Relaxed structures from a DFT study of interstitial H near the interface of GeO2 on Ge(111)

They can include metastable forms and reference structures, such as a clean host or a free molecule. Learned potentials proposed many of the starting structures, and made any amorphous part.

A periodic cell (Ge119H5O64, charge -1), relaxed in r2SCAN:
188
Lattice="12.0419 0 0 -2.007 10.4286 0 0.332 0.7601 27.855" pbc="T T T"
Ge 4.25 0.211 0.8
Ge 6.232 3.688 0.838
Ge 4.157 7.234 0.863
Ge 11.969 0.314 0.963
Ge 2.137 3.627 0.956
Ge 0.034 7.166 0.969
Ge 10.14 3.763 1.14
Ge 8.184 0.247 1.157
Ge 8.222 7.29 1.204
Ge 0.074 9.573 1.47
Ge 4.199 2.532 1.644
Ge 2.139 6.031 1.589
Ge 6.145 6.044 1.624
Ge 0.11 2.585 1.836
Ge 4.138 9.482 1.795
Ge 8.142 2.58 1.867
Ge 10.154 6.049 1.979
Ge 8.131 9.551 2.031
Ge 0.138 9.571 4.033
Ge 4.182 2.563 4.134
Ge 2.138 6.048 4.084
Ge 6.157 6.045 4.125
Ge 4.158 9.533 4.234
Ge 0.145 2.591 4.271
Ge 8.15 2.61 4.301
Ge 10.176 6.054 4.387
Ge 8.165 9.552 4.416
Ge 2.111 8.368 4.944
Ge 2.163 1.419 5
Ge 4.137 4.894 4.95
Ge 6.146 1.422 5.059
Ge 10.165 1.467 5.11
Ge 0.18 4.906 5.074
Ge 8.114 4.926 5.106
Ge 6.131 8.337 5.061
Ge 10.222 8.416 5.057
Ge 4.143 4.903 7.423
Ge 2.137 8.384 7.427
Ge 2.171 1.438 7.481
Ge 6.157 1.445 7.506
Ge 10.174 1.476 7.539
Ge 0.186 4.912 7.519
Ge 6.147 8.367 7.507
Ge 10.215 8.427 7.499
Ge 8.128 4.939 7.555
Ge 0.138 0.312 8.326
Ge 4.16 0.26 8.288
Ge 8.167 0.272 8.297
Ge 6.104 3.76 8.346
Ge 10.171 3.807 8.308
Ge 0.146 7.236 8.295
Ge 4.124 7.203 8.287
Ge 8.189 7.279 8.314
Ge 2.182 3.748 8.36
Ge 4.181 0.344 10.729
Ge 10.166 3.833 10.748
Ge 0.155 7.244 10.726
Ge 6.174 10.714 10.747
Ge 0.139 0.344 10.784
Ge 6.082 3.783 10.813
Ge 4.157 7.197 10.752
Ge 8.202 7.31 10.767
Ge 2.226 3.798 10.853
Ge 8.132 2.636 11.45
Ge 0.164 9.579 11.429
Ge 0.144 2.694 11.527
Ge 4.154 9.521 11.473
Ge 6.21 6.127 11.582
Ge 10.185 6.135 11.594
Ge 2.124 6.14 11.674
Ge 8.174 9.61 11.656
Ge 4.154 2.595 11.857
Ge 4.14 4.84 13.755
Ge 0.146 9.57 13.837
Ge 8.134 2.652 13.861
Ge 4.212 9.497 13.909
Ge 0.144 2.709 13.969
Ge 6.212 6.069 14.045
Ge 10.175 6.094 14.06
Ge 2.152 6.174 14.17
Ge 8.17 9.621 14.166
Ge 4.153 2.525 14.477
Ge 10.139 1.609 14.707
Ge 6.297 1.315 14.781
Ge 1.971 1.351 14.815
Ge 8.187 4.895 14.776
Ge 10.241 8.448 14.755
Ge 2.143 8.565 14.788
Ge 0.139 4.986 14.891
Ge 6.171 8.352 14.87
O 7.016 0.744 16.34
H 8.247 4.788 16.296
O 9.971 2.181 16.409
O 1.223 1.097 16.451
O 10.627 8.604 16.514
O 2.198 9.089 16.534
O 6.24 8.239 16.684
O 3.254 4.234 16.886
H 3.604 5.143 16.873
Ge 0.12 5.35 17.329
O 3.794 6.934 17.382
Ge -1.319 10.122 17.356
O 6.082 5.481 17.648
O 0.962 6.869 17.581
Ge 5.49 7.128 17.792
Ge 2.338 7.87 17.779
O 10.542 5.731 17.906
O 9.091 10.426 17.941
Ge 6.985 1.209 18
Ge 10.154 1.471 17.976
O 6.178 2.76 18.076
Ge 2.606 3.891 18.468
O 0.911 4.266 18.486
O 8.583 1.189 18.691
O 2.927 2.21 18.724
O -0.174 9.951 18.678
Ge 6.671 4.273 18.767
O 11.009 2.649 18.941
O 8.401 4.304 18.901
O 4.049 10.448 18.85
Ge 9.428 5.69 19.22
O 8.421 7.133 19.183
O 5.68 7.654 19.448
O 2.418 8.35 19.451
Ge 2.334 0.875 19.674
O 3.361 4.901 19.691
Ge 3.065 9.824 20.126
Ge 7.236 7.842 20.252
O 6.064 4.359 20.407
O 7.524 9.551 20.359
Ge 11.659 2.425 20.547
O 1.726 10.838 20.609
O 0.965 1.316 20.653
O 10.03 5.59 20.835
Ge 4.438 4.576 21.008
O 0.207 3.878 21.296
O 10.277 1.792 21.414
O 4.046 9.545 21.53
O 0.487 6.649 21.699
Ge 7.786 10.581 21.734
O 7.196 7.038 21.814
O 3.918 3.175 21.916
Ge 11.392 5.297 21.882
O 4.499 5.962 22.052
O 9.172 9.871 22.544
O 0.245 9.465 22.568
O 6.33 10.627 22.688
Ge 5.89 6.603 22.893
Ge 0.841 7.846 22.906
Ge 3.917 9 23.184
H 10.889 5.116 23.291
O 2.531 7.933 23.284
O 2.037 1.757 23.438
Ge 3.332 2.924 23.532
H 6.522 10.961 23.577
O 5.272 8.02 23.698
Ge 0.041 10.52 23.957
O 6.439 5.393 24.065
O 2.72 4.419 24.203
O -0.092 7.43 24.331
Ge 9.141 9.738 24.265
O 3.965 10.312 24.346
O 8.668 8.094 24.529
O 4.594 2.36 24.617
O -1.356 10.16 24.911
O 8.004 10.895 24.92
O 1.29 10.254 25.155
Ge 4.779 0.739 25.289
O 9.987 3.11 25.732
Ge 2.924 5.044 25.819
Ge 6.196 5.441 25.809
Ge 0.442 6.761 25.836
O -0.108 5.105 25.916
O 9.256 5.773 25.87
O 2.175 6.618 25.943
Ge 8.492 7.318 26.064
Ge 10.16 1.479 26.339
O 4.533 5.49 26.272
O 6.798 6.993 26.36
Ge 10.371 4.603 26.579
O 6.868 4.236 26.899
O 5.205 0.875 26.957
O 11.713 1.339 27.134
O 2.371 3.948 27.054
O -0.126 7.801 27.095
O 8.745 0.997 27.237
H 4.474 8.15 27.201
O 8.959 8.407 27.328

A periodic cell (Ge119H5O64, net moment 1 μB), relaxed in r2SCAN:
188
Lattice="12.0419 0 0 -2.007 10.4286 0 0.332 0.7601 27.855" pbc="T T T"
Ge 4.219 0.225 0.784
Ge 6.195 3.686 0.796
Ge 4.114 7.225 0.851
Ge 11.934 0.307 0.977
Ge 2.101 3.622 0.954
Ge -0.011 7.158 0.959
Ge 10.107 3.758 1.125
Ge 8.151 0.24 1.165
Ge 8.181 7.281 1.187
Ge 0.04 9.563 1.462
Ge 4.166 2.533 1.637
Ge 2.096 6.026 1.58
Ge 6.105 6.034 1.598
Ge 0.072 2.581 1.834
Ge 8.101 2.579 1.844
Ge 4.097 9.473 1.78
Ge 10.11 6.039 1.969
Ge 8.096 9.534 2.035
Ge 0.087 9.534 4.038
Ge 4.14 2.539 4.125
Ge 2.093 6.025 4.08
Ge 6.114 6.018 4.102
Ge 4.109 9.505 4.224
Ge 0.099 2.564 4.266
Ge 8.105 2.586 4.282
Ge 10.128 6.027 4.378
Ge 8.124 9.518 4.422
Ge 4.094 4.868 4.933
Ge 2.064 8.341 4.95
Ge 2.118 1.387 4.985
Ge 6.104 1.393 5.045
Ge 6.083 8.304 5.048
Ge 10.116 1.437 5.099
Ge 0.132 4.879 5.061
Ge 8.067 4.899 5.09
Ge 10.17 8.373 5.088
Ge 4.095 4.862 7.405
Ge 2.085 8.337 7.44
Ge 2.114 1.384 7.465
Ge 6.117 1.403 7.493
Ge 10.12 1.431 7.529
Ge 0.129 4.866 7.505
Ge 8.079 4.895 7.539
Ge 6.094 8.321 7.498
Ge 10.146 8.36 7.548
Ge 4.115 0.227 8.273
Ge 12.121 0.262 8.319
Ge 2.128 3.7 8.316
Ge 6.057 3.72 8.316
Ge 10.117 3.759 8.298
Ge 0.103 7.171 8.321
Ge 4.078 7.153 8.282
Ge 6.11 10.649 8.294
Ge 8.097 7.208 8.364
Ge 10.116 3.768 10.735
Ge 6.127 10.649 10.745
Ge 2.136 10.653 10.72
Ge 2.147 3.708 10.798
Ge 6.047 3.714 10.776
Ge 4.099 7.135 10.752
Ge 0.106 7.156 10.769
Ge 8.08 7.202 10.842
Ge 10.11 10.7 10.773
Ge 8.086 2.571 11.445
Ge 0.102 9.507 11.43
Ge 0.081 2.619 11.539
Ge 4.122 9.451 11.519
Ge 10.105 6.067 11.618
Ge 4.1 2.482 11.698
Ge 2.105 6.024 11.664
Ge 6.063 5.998 11.699
Ge 8.113 9.526 11.671
Ge 8.107 2.61 13.847
Ge 0.089 9.499 13.822
Ge 0.075 2.668 13.976
Ge 4.185 9.431 13.956
Ge 10.072 6.061 14.075
Ge 4.106 2.367 14.219
Ge 6.055 5.925 14.212
Ge 8.122 9.535 14.171
Ge 2.089 6.07 14.377
Ge 1.92 1.297 14.747
Ge 10.084 1.521 14.68
Ge 6.274 1.277 14.752
Ge 8.117 4.821 14.835
Ge 10.203 8.4 14.793
Ge 2.09 8.531 14.804
Ge -0.01 4.942 14.934
Ge 6.133 8.275 14.923
Ge 4.024 4.654 15.025
H 2.283 6.189 15.979
O 6.896 0.727 16.342
H 8.263 4.658 16.343
O 1.307 1.054 16.417
O 9.909 2.121 16.357
O -1.349 8.56 16.525
O 1.989 8.974 16.552
O 6.302 8.282 16.712
O 3.854 4.239 16.76
Ge 0.178 5.354 17.363
O 3.862 7.107 17.417
Ge -1.249 10.098 17.351
O 6.238 5.623 17.751
Ge 10.197 1.442 17.926
Ge 5.537 7.224 17.877
Ge 2.337 7.865 17.875
O 9.137 10.401 17.858
Ge 7.024 1.276 17.983
O 6.356 2.886 17.954
O 1.183 4.023 17.978
O 1.011 6.763 17.997
O 10.626 5.597 18.052
Ge 2.903 3.878 18.17
O 3.207 2.201 18.547
O 8.632 1.154 18.645
O -0.105 10.002 18.671
O 11.09 2.656 18.795
Ge 6.747 4.339 18.824
O 4.067 10.586 18.887
O 8.458 4.36 19.101
O 8.511 7.208 19.203
Ge 9.491 5.753 19.347
O 3.433 4.906 19.502
O 5.763 7.82 19.499
O 2.476 8.446 19.506
Ge 2.471 0.982 19.565
Ge 3.118 9.923 20.164
Ge 7.337 7.933 20.282
Ge 11.771 2.527 20.397
O 6.034 4.273 20.417
O 7.699 9.628 20.383
O 1.122 1.496 20.528
O 1.768 10.931 20.617
O 0.277 4.079 20.944
Ge 4.395 4.608 20.923
O 10.066 5.786 20.978
O 10.442 1.898 21.343
O 4.08 9.659 21.579
O 0.596 6.729 21.695
Ge 7.924 10.705 21.729
Ge -0.519 5.361 21.844
O 7.231 7.056 21.803
O 3.774 3.265 21.851
O 4.493 6.027 21.929
O 0.285 9.528 22.592
O 9.282 10.002 22.588
O 6.441 10.782 22.634
Ge 5.875 6.627 22.827
Ge 0.891 7.914 22.924
Ge 3.955 9.064 23.213
H 11.187 4.974 23.261
O 2.571 8.002 23.345
H 8.621 0.651 23.541
O 2.002 1.812 23.467
Ge 3.305 2.974 23.498
O 5.314 8.058 23.652
O 6.353 5.398 24.017
Ge 0.049 10.573 23.981
O 2.714 4.465 24.203
O -0.077 7.449 24.315
Ge 9.182 9.774 24.297
O 4.026 10.352 24.403
O 4.617 2.401 24.523
O 8.704 8.123 24.51
O 8.005 10.893 24.945
O -1.319 10.176 24.968
O 1.32 10.32 25.16
Ge 4.805 0.811 25.27
O 9.95 3.111 25.74
Ge 2.906 5.063 25.828
Ge 6.161 5.461 25.765
Ge 0.417 6.769 25.825
O -0.14 5.113 25.896
O 9.222 5.779 25.858
O 2.147 6.629 25.983
Ge 8.471 7.334 26.031
O 4.513 5.503 26.293
O 6.773 7.015 26.302
Ge 10.13 1.485 26.355
Ge 10.341 4.614 26.561
O 5.186 1.006 26.949
O 6.842 4.258 26.864
O 2.347 3.954 27.054
O -0.177 7.79 27.092
O 8.717 0.988 27.249
O 11.681 1.353 27.157
H 4.426 8.145 27.19
O 8.921 8.407 27.319

A periodic cell (Ge119H5O64, charge +1), relaxed in r2SCAN:
188
Lattice="12.0419 0 0 -2.007 10.4286 0 0.332 0.7601 27.855" pbc="T T T"
Ge 4.191 0.22 0.803
Ge 6.174 3.692 0.836
Ge 2.076 3.632 0.949
Ge 4.094 7.233 0.863
Ge 11.91 0.31 0.982
Ge -0.03 7.168 0.964
Ge 10.084 3.765 1.139
Ge 8.13 0.245 1.167
Ge 8.161 7.289 1.208
Ge 0.013 9.569 1.482
Ge 4.137 2.538 1.639
Ge 2.075 6.036 1.588
Ge 6.083 6.045 1.617
Ge 0.052 2.586 1.835
Ge 4.078 9.481 1.792
Ge 8.084 2.581 1.86
Ge 10.093 6.048 1.977
Ge 8.073 9.543 2.047
Ge 4.116 2.554 4.13
Ge 2.072 6.042 4.089
Ge 6.092 6.034 4.119
Ge 0.065 9.551 4.055
Ge 4.09 9.521 4.236
Ge 0.081 2.578 4.27
Ge 8.086 2.598 4.295
Ge 10.112 6.041 4.387
Ge 8.101 9.533 4.434
Ge 4.073 4.884 4.941
Ge 2.099 1.407 4.997
Ge 6.081 1.411 5.05
Ge 2.045 8.361 4.961
Ge 10.098 1.452 5.105
Ge 0.114 4.892 5.066
Ge 8.048 4.913 5.096
Ge 6.062 8.32 5.063
Ge 10.148 8.388 5.096
Ge 4.075 4.888 7.414
Ge 2.098 1.415 7.479
Ge 6.095 1.428 7.499
Ge 10.1 1.452 7.533
Ge 0.112 4.888 7.51
Ge 8.059 4.914 7.545
Ge 6.07 8.341 7.513
Ge 2.065 8.366 7.452
Ge 10.127 8.382 7.554
Ge 8.094 0.244 8.293
Ge 4.097 0.259 8.292
Ge 12.105 0.288 8.315
Ge 2.112 3.73 8.333
Ge 6.035 3.745 8.327
Ge 10.1 3.781 8.296
Ge 0.083 7.195 8.322
Ge 4.053 7.178 8.297
Ge 8.079 7.228 8.366
Ge 10.096 3.794 10.731
Ge 2.12 10.698 10.748
Ge 6.103 10.681 10.742
Ge 12.101 0.309 10.764
Ge 6.029 3.747 10.792
Ge 2.13 3.753 10.816
Ge 0.078 7.192 10.763
Ge 4.072 7.172 10.768
Ge 8.063 7.226 10.843
Ge 0.079 9.543 11.423
Ge 8.07 2.599 11.45
Ge 0.064 2.655 11.532
Ge 4.105 9.486 11.541
Ge 10.091 6.087 11.617
Ge 8.098 9.558 11.639
Ge 4.079 2.534 11.739
Ge 6.041 6.037 11.704
Ge 2.066 6.074 11.683
Ge 0.102 9.505 13.815
Ge 8.09 2.629 13.852
Ge 0.067 2.678 13.969
Ge 4.177 9.462 13.985
Ge 10.062 6.06 14.078
Ge 8.116 9.558 14.125
Ge 6.03 5.968 14.217
Ge 2.038 6.104 14.184
Ge 4.084 2.429 14.288
Ge 1.912 1.31 14.742
Ge 10.076 1.532 14.669
Ge 10.188 8.41 14.736
Ge 6.257 1.312 14.777
Ge 8.089 4.841 14.837
Ge 2.094 8.523 14.81
Ge 0.002 4.952 14.944
Ge 6.15 8.319 14.936
Ge 3.94 4.764 14.996
H 8.255 4.675 16.344
O 6.941 0.794 16.358
O 1.242 1.101 16.43
O 9.956 2.091 16.368
O 10.632 8.582 16.51
O 1.973 9.305 16.472
O 6.445 8.328 16.722
O 3.572 4.673 16.788
H 3.643 6.363 17.25
O 3.949 7.292 17.305
Ge -1.308 10.122 17.291
Ge 0.134 5.405 17.387
O 1.085 6.914 17.468
O 6.216 5.606 17.708
Ge 5.623 7.261 17.838
Ge 1.525 8.498 17.933
Ge 7.029 1.285 18.012
Ge 10.203 1.498 17.966
O 6.269 2.861 18.078
O 9.218 10.479 18.063
Ge 2.865 3.963 18.218
O 1.153 4.235 18.245
O 10.799 5.896 18.331
O 3.157 2.235 18.354
O 0.129 9.874 18.455
O 8.639 1.206 18.679
O 11.055 2.778 18.796
Ge 6.773 4.362 18.805
O 8.509 4.358 18.899
O 4.114 10.512 18.871
Ge 2.56 1 19.435
O 8.557 7.158 19.379
O 3.569 4.873 19.53
Ge 9.504 5.686 19.456
O 5.786 7.757 19.499
O 2.331 8.506 19.463
O 1.067 1.328 20.217
Ge 3.147 9.909 20.16
Ge 11.81 2.51 20.354
O 6.176 4.403 20.45
Ge 7.319 7.916 20.352
O 7.634 9.62 20.371
O 3.838 0.593 20.52
Ge 4.517 4.621 20.971
O 0.415 3.946 21.074
O 10.023 5.396 21.081
O 10.502 1.85 21.29
O 4.057 9.565 21.571
O 0.474 6.691 21.669
Ge 7.907 10.692 21.711
O 3.913 3.254 21.869
Ge -0.488 5.218 21.918
O 7.223 7.114 21.904
O 4.517 6.042 21.966
O 0.278 9.499 22.527
O 9.234 9.948 22.574
O 6.416 10.848 22.591
Ge 5.871 6.643 22.908
Ge 0.826 7.872 22.902
Ge 3.887 9.018 23.234
O 2.051 1.784 23.319
O 2.519 7.935 23.287
H 11.302 4.869 23.361
H 8.592 0.709 23.5
Ge 3.328 2.968 23.489
O 5.259 8.059 23.718
Ge 0.037 10.565 23.909
O 6.35 5.391 24.059
O 2.687 4.441 24.184
O -0.127 7.447 24.307
Ge 9.151 9.775 24.294
O 3.96 10.357 24.355
O 8.688 8.126 24.538
O 4.583 2.403 24.58
O -1.335 10.22 24.904
O 7.985 10.909 24.93
O 1.285 10.299 25.105
Ge 4.761 0.793 25.281
O 9.94 3.114 25.748
Ge 2.877 5.058 25.811
Ge 6.143 5.457 25.809
Ge 0.39 6.779 25.824
O -0.171 5.127 25.903
O 9.187 5.776 25.875
O 2.123 6.63 25.928
Ge 8.448 7.336 26.058
O 4.481 5.501 26.285
O 6.748 7.019 26.326
Ge 10.113 1.485 26.357
Ge 10.315 4.618 26.578
O 6.816 4.254 26.902
O 5.146 0.93 26.959
O 2.309 3.966 27.046
O -0.176 7.818 27.086
O 11.664 1.327 27.154
H 4.41 8.15 27.202
O 8.699 0.988 27.251
O 8.906 8.41 27.339

A periodic cell (Ge119H5O64, net moment 1 μB), relaxed in r2SCAN:
188
Lattice="12.0419 0 0 -2.007 10.4286 0 0.332 0.7601 27.855" pbc="T T T"
Ge 4.209 0.209 0.794
Ge 6.188 3.678 0.833
Ge 2.092 3.616 0.937
Ge 4.109 7.22 0.859
Ge 11.931 0.294 0.975
Ge -0.011 7.156 0.963
Ge 10.1 3.75 1.136
Ge 8.145 0.231 1.159
Ge 8.178 7.276 1.204
Ge 0.039 9.557 1.479
Ge 4.152 2.523 1.638
Ge 2.093 6.017 1.584
Ge 6.099 6.033 1.618
Ge 0.071 2.57 1.831
Ge 4.093 9.468 1.789
Ge 8.099 2.566 1.858
Ge 10.111 6.035 1.974
Ge 8.091 9.533 2.04
Ge 0.075 9.552 4.044
Ge 4.121 2.553 4.126
Ge 2.08 6.035 4.082
Ge 6.101 6.033 4.117
Ge 4.098 9.515 4.229
Ge 0.091 2.574 4.267
Ge 8.094 2.59 4.291
Ge 10.119 6.036 4.383
Ge 8.115 9.528 4.427
Ge 4.083 4.883 4.939
Ge 2.111 1.401 4.994
Ge 6.087 1.404 5.043
Ge 2.054 8.354 4.951
Ge 10.11 1.445 5.1
Ge 0.124 4.887 5.063
Ge 8.059 4.905 5.091
Ge 6.074 8.32 5.059
Ge 10.166 8.383 5.088
Ge 4.079 4.889 7.413
Ge 2.068 8.363 7.445
Ge 2.102 1.413 7.477
Ge 6.098 1.425 7.492
Ge 10.105 1.449 7.53
Ge 0.118 4.886 7.509
Ge 8.065 4.914 7.54
Ge 6.077 8.338 7.509
Ge 10.133 8.38 7.545
Ge 8.098 0.241 8.292
Ge 4.101 0.253 8.289
Ge 12.11 0.283 8.314
Ge 2.118 3.728 8.337
Ge 6.041 3.742 8.322
Ge 10.104 3.778 8.295
Ge 0.088 7.194 8.323
Ge 4.057 7.179 8.298
Ge 8.09 7.227 8.363
Ge 10.094 3.795 10.732
Ge 2.113 10.696 10.746
Ge 6.102 10.68 10.744
Ge 12.096 0.31 10.765
Ge 2.131 3.756 10.823
Ge 6.023 3.75 10.788
Ge 0.077 7.189 10.767
Ge 4.073 7.174 10.771
Ge 8.062 7.23 10.84
Ge 8.067 2.6 11.444
Ge 0.075 9.54 11.425
Ge 0.067 2.657 11.532
Ge 4.102 9.487 11.539
Ge 10.088 6.087 11.618
Ge 8.099 9.557 11.64
Ge 4.083 2.532 11.742
Ge 6.047 6.035 11.703
Ge 2.069 6.076 11.691
Ge 8.078 2.641 13.847
Ge 0.092 9.515 13.819
Ge 0.053 2.691 13.966
Ge 4.164 9.479 13.981
Ge 10.044 6.07 14.076
Ge 8.103 9.568 14.122
Ge 6.009 5.979 14.21
Ge 2.024 6.117 14.187
Ge 4.064 2.448 14.287
Ge 1.896 1.322 14.745
Ge 10.065 1.543 14.667
Ge 10.175 8.418 14.735
Ge 6.242 1.329 14.771
Ge 8.071 4.853 14.832
Ge 2.086 8.538 14.817
Ge -0.013 4.965 14.947
Ge 6.138 8.328 14.93
Ge 3.927 4.777 15.007
H 8.229 4.681 16.34
O 6.929 0.811 16.357
O 1.229 1.107 16.44
O 9.947 2.102 16.372
O 10.616 8.585 16.517
O 1.97 9.321 16.485
O 6.426 8.338 16.723
O 3.544 4.681 16.806
H 3.625 6.361 17.255
O 3.93 7.292 17.315
Ge -1.322 10.127 17.296
Ge 0.116 5.413 17.402
O 1.08 6.918 17.473
O 6.206 5.615 17.71
Ge 5.606 7.268 17.834
Ge 1.513 8.504 17.937
Ge 7.017 1.294 18.009
Ge 10.191 1.505 17.967
O 6.256 2.87 18.094
O 9.206 10.488 18.077
Ge 2.843 3.971 18.233
O 1.132 4.243 18.274
O 3.147 2.243 18.375
O 10.817 5.927 18.395
O 0.114 9.876 18.468
O 8.626 1.219 18.682
O 11.035 2.784 18.809
Ge 6.768 4.374 18.805
O 8.504 4.374 18.903
O 4.105 10.521 18.874
Ge 2.548 1 19.445
O 8.547 7.173 19.39
O 3.551 4.883 19.548
Ge 9.493 5.7 19.476
O 5.769 7.759 19.5
O 2.323 8.509 19.47
O 1.059 1.335 20.239
Ge 3.138 9.913 20.159
Ge 11.798 2.512 20.361
Ge 7.298 7.925 20.352
O 7.604 9.632 20.374
O 3.829 0.593 20.532
O 6.175 4.424 20.452
Ge 4.514 4.627 20.972
O 0.391 3.948 21.093
O 9.992 5.401 21.109
O 10.493 1.852 21.307
O 4.061 9.565 21.564
O 0.457 6.69 21.669
Ge 7.896 10.694 21.717
O 3.928 3.249 21.868
Ge -0.511 5.222 21.93
O 7.213 7.125 21.906
O 4.511 6.042 21.978
O 0.276 9.498 22.522
O 9.225 9.933 22.564
O 6.412 10.849 22.609
Ge 5.869 6.641 22.912
Ge 0.823 7.871 22.896
Ge 3.888 9.017 23.224
O 2.056 1.784 23.316
O 2.517 7.936 23.273
H 11.291 4.882 23.377
H 8.599 0.691 23.523
Ge 3.335 2.968 23.484
O 5.253 8.056 23.723
Ge 0.044 10.566 23.904
O 6.36 5.385 24.052
O 2.694 4.442 24.173
O -0.122 7.45 24.307
Ge 9.158 9.762 24.286
O 3.961 10.36 24.337
O 8.706 8.111 24.531
O 4.588 2.404 24.577
O -1.331 10.219 24.893
O 7.993 10.894 24.926
O 1.292 10.301 25.099
Ge 4.77 0.793 25.276
O 9.965 3.103 25.732
Ge 2.887 5.053 25.803
Ge 6.155 5.447 25.805
Ge 0.4 6.773 25.82
O -0.159 5.12 25.89
O 9.201 5.761 25.865
O 2.133 6.625 25.914
Ge 8.465 7.322 26.054
O 4.491 5.502 26.269
O 6.763 7.01 26.313
Ge 10.13 1.475 26.352
Ge 10.331 4.604 26.573
O 5.173 0.924 26.945
O 6.825 4.241 26.892
O 2.324 3.951 27.028
O 11.682 1.314 27.143
O -0.163 7.81 27.082
O 8.713 0.986 27.239
H 4.429 8.137 27.197
O 8.922 8.399 27.33

A periodic cell (Ge119H5O64, charge -1), relaxed in r2SCAN:
188
Lattice="12.0419 0 0 -2.007 10.4286 0 0.332 0.7601 27.855" pbc="T T T"
Ge 4.218 0.221 0.791
Ge 6.195 3.683 0.768
Ge 4.109 7.215 0.845
Ge 11.934 0.301 0.974
Ge 2.109 3.607 0.951
Ge -0.013 7.142 0.955
Ge 10.096 3.747 1.123
Ge 8.14 0.231 1.169
Ge 8.181 7.275 1.165
Ge 0.038 9.549 1.452
Ge 4.173 2.526 1.643
Ge 2.093 6.011 1.578
Ge 6.105 6.026 1.586
Ge 0.071 2.574 1.825
Ge 8.089 2.571 1.841
Ge 4.09 9.46 1.783
Ge 10.102 6.031 1.964
Ge 8.093 9.525 2.023
Ge 0.082 9.519 4.027
Ge 4.14 2.53 4.128
Ge 2.086 6.009 4.078
Ge 6.108 6.005 4.094
Ge 4.101 9.49 4.223
Ge 0.095 2.554 4.258
Ge 8.096 2.575 4.278
Ge 10.119 6.015 4.371
Ge 8.118 9.504 4.409
Ge 4.09 4.858 4.934
Ge 2.056 8.328 4.948
Ge 2.113 1.37 4.973
Ge 6.099 1.378 5.046
Ge 6.079 8.293 5.041
Ge 10.11 1.423 5.089
Ge 0.12 4.864 5.06
Ge 8.059 4.885 5.089
Ge 10.163 8.362 5.081
Ge 2.106 1.369 7.449
Ge 4.079 4.852 7.404
Ge 2.075 8.317 7.435
Ge 6.107 1.388 7.493
Ge 10.111 1.414 7.521
Ge 0.117 4.849 7.502
Ge 8.067 4.877 7.537
Ge 6.079 8.306 7.489
Ge 10.14 8.342 7.539
Ge 12.115 0.246 8.309
Ge 2.114 3.676 8.31
Ge 6.042 3.706 8.315
Ge 10.103 3.737 8.302
Ge 4.071 7.142 8.287
Ge 0.092 7.156 8.318
Ge 2.096 10.639 8.265
Ge 6.102 10.634 8.291
Ge 8.085 7.194 8.35
Ge 10.092 3.736 10.745
Ge 2.121 10.643 10.714
Ge 6.108 10.628 10.746
Ge 6.024 3.699 10.776
Ge 2.126 3.754 10.78
Ge 0.157 7.103 10.754
Ge 4.021 7.089 10.752
Ge 8.064 7.176 10.825
Ge 10.11 10.685 10.764
Ge 0.095 9.463 11.394
Ge 8.049 2.545 11.47
Ge 0.084 2.611 11.524
Ge 4.101 9.419 11.499
Ge 10.114 6.058 11.562
Ge 8.109 9.503 11.643
Ge 4.056 2.483 11.671
Ge 6.028 5.994 11.678
Ge 2.091 5.992 11.845
Ge 0.107 9.473 13.786
Ge 8.061 2.578 13.887
Ge 4.16 9.422 13.938
Ge 0.057 2.662 13.97
Ge 10.069 6.04 14.01
Ge 8.122 9.5 14.14
Ge 4.076 2.379 14.193
Ge 6.039 5.893 14.195
Ge 10.069 1.485 14.626
Ge 1.907 1.272 14.711
Ge 2.083 6.051 14.668
Ge 10.217 8.368 14.744
Ge 6.203 1.246 14.795
Ge 8.122 4.825 14.807
Ge 2.088 8.487 14.81
Ge 6.115 8.254 14.875
Ge -0.049 4.94 14.957
Ge 4.026 4.642 15.084
O 9.844 2.041 16.314
H 8.302 4.724 16.315
H 2.068 6.104 16.288
O 1.341 1.002 16.397
O 6.553 0.643 16.461
O -1.294 8.498 16.476
O 1.955 8.947 16.556
O 6.259 8.323 16.667
O 3.957 4.162 16.825
Ge -1.237 10.04 17.303
Ge 0.215 5.48 17.393
O 3.862 7.066 17.44
O 6.749 3.058 17.72
O 9.117 10.293 17.732
O 6.313 5.722 17.813
Ge 10.17 1.318 17.852
O 1.177 4.066 17.922
Ge 5.534 7.287 17.872
Ge 2.335 7.853 17.878
Ge 7.005 1.353 17.981
O 10.624 5.576 18.077
Ge 2.883 3.877 18.169
O 0.965 6.848 18.264
O 8.61 0.957 18.543
O 3.142 2.196 18.585
O 11.057 2.538 18.72
O -0.181 9.993 18.694
Ge 6.837 4.399 18.82
O 8.564 7.358 19.151
O 5.989 0.832 19.274
O 8.473 4.531 19.379
Ge 9.544 5.914 19.381
O 2.722 8.626 19.386
O 3.356 4.9 19.531
O 5.79 7.978 19.458
Ge 2.381 0.98 19.585
Ge 7.367 8.026 20.238
Ge 3.102 10.102 20.196
Ge 11.693 2.547 20.336
O 5.961 4.084 20.298
O 7.751 9.708 20.419
O 1.042 1.526 20.55
O 1.615 10.874 20.68
O 0.162 4.147 20.762
Ge 4.391 4.557 20.882
O 10.191 6.123 20.979
O 10.383 1.983 21.352
O 4.021 9.749 21.627
O 0.776 6.671 21.745
O 7.258 7.056 21.711
Ge -0.475 5.418 21.789
Ge 7.93 10.779 21.771
O 3.769 3.241 21.85
O 4.561 5.989 21.866
O 0.302 9.47 22.64
O 9.317 10.114 22.618
O 6.45 10.804 22.684
Ge 5.922 6.627 22.762
Ge 0.965 7.879 22.969
H 11.216 4.939 23.176
Ge 3.994 9.082 23.226
O 2.632 8.004 23.43
O 2.027 1.778 23.485
Ge 3.326 2.945 23.497
O 5.374 8.07 23.575
H 6.628 11.041 23.607
O 6.407 5.415 23.973
Ge 0.081 10.542 24.006
O 2.731 4.435 24.203
O -0.045 7.383 24.32
Ge 9.213 9.791 24.309
O 4.654 2.375 24.502
O 8.741 8.132 24.479
O 4.085 10.326 24.465
O -1.288 10.159 25.002
O 8.008 10.866 24.976
O 1.36 10.305 25.18
Ge 4.843 0.802 25.284
O 9.926 3.101 25.734
Ge 6.194 5.47 25.722
Ge 2.936 5.039 25.823
O 9.259 5.788 25.824
Ge 0.426 6.716 25.841
O -0.125 5.06 25.924
O 2.155 6.589 26.011
Ge 8.5 7.34 26.001
O 4.544 5.522 26.235
O 6.801 7.023 26.262
Ge 10.116 1.482 26.368
Ge 10.332 4.598 26.561
O 6.862 4.267 26.833
O 5.201 1.038 26.961
O 2.41 3.919 27.05
O -0.179 7.754 27.087
O 11.672 1.367 27.158
H 4.419 8.137 27.184
O 8.698 0.986 27.25
O 8.935 8.408 27.298
